Crystal	Symmetry	Theory	Result
monoclinic C₅Cl₂BrI₂N	P2₁/c	rVV10	calculated lowest direct bandgap 2.369 eV
rhombohedral MgSn₄Se₅	R-3m	SCAN	calculated E_gap 0.0 eV